First-principles data

MgCdTe2 (01-18) surface (R3m) / r²SCAN+rVV10 / surface energy γ 0.42 J m-2
Pd5Tl3 (Pbcm), (100) surface / DFT-r2SCAN / surface energy γ 0.89 J m-2
Zr6Pd16Si7 (Fm-3m), (211) surface / DFT-r2SCAN / surface energy γ 1.92 J m-2
ScAl3O6 (010) surface (Pna2_1) / DFT-r2SCAN / surface energy γ 1.78 J m-2
Ba2PbMoO6 (110) surface (Cmc2_1) / DFT-r2SCAN / surface energy γ 0.32 J m-2
Ga3Al5Ge6SiAs9 (Cm), (135) surface / DFT-r2SCAN / surface energy γ 0.75 J m-2
Li2PdAl (001) surface (P4_2/mmc) / DFT-r2SCAN / surface energy γ 1.07 J m-2
HgCd6Te7 (R3), (11-23) surface / r²SCAN+rVV10 / surface energy γ 0.41 J m-2
CuSe2O6 (20-1) surface (Cc) / r²SCAN+U+rVV10 (remark: perhaps lowered by a distortion) / surface energy γ 0.37 J m-2
monocalcium gallate (100) surface (Fd-3m), another cut / DFT-r2SCAN / surface energy γ 0.76 J m-2
Na5WSbSe8 (130) surface (C2) / r²SCAN+rVV10 / surface energy γ 0.30 J m-2
KAg2SbS4 (301) surface (I-42m) / r²SCAN+rVV10 (remark: perhaps lowered by a distortion) / surface energy γ 0.38 J m-2